Computed values

crystal & symmetry & method & remark & avg. Fermi velocity v$_F$ [10⁵ m/s] \\
\hline
BrZr & R-3m, rhombohedral & rev-vdW-DF2 & - & 1.748 \\
HfN & P6$_3$/mmc, hexagonal & r2SCAN & doubtful & 5.110 \\
Ag3Pt & Pm-3m & PBEsol & - & 8.203 \\
AlN$_2$Nb & R-3m, rhombohedral & PBEsol & doubtful & 4.762 \\
NbRu$_2$Ti & Fm-3m, cubic & r2SCAN & - & 3.386 \\
AgAl$_2$Cu & P4mm, tetragonal & PBEsol & doubtful & 7.711 \\
ordered W$_{0.5}$Mo$_{0.5}$N & P3m1, trigonal & LDA & doubtful & 3.322 \\
MgSn & Pmmn, orthorhombic & PBEsol & doubtful & 8.983 \\
NZr & P6$_3$/mmc, hexagonal & PBE & doubtful & 4.674 \\
hcp Co & - & PBE & doubtful & 3.489 \\
CrB-type CaSi & Cmcm & PBEsol & doubtful & 3.497 \\
FePtGa2 & P4/mmm & PBE & - & 4.950 \\